Computed values

## SiO2 (001) surface (P21/c), 12.3 Å thick film
MS0 results
calculated energy gap: 6.38 eV
measured: bulk SiO2 (phase not stated): band gap 9.0 eV (indirect)

## half-Heusler ScNiBi (110) surface (F-43m), 8.7 Å thick film
hybrid DFT (HSE06) results
calculated energy gap: 0.41 eV

## Cs2SeTeS (Cc)
hybrid DFT (HSE06) results
calculated energy gap: 1.65 eV

## SbTeSe (100) surface (C2/m), 18.8 Å thick film
MS2 results
calculated energy gap: 0.00 eV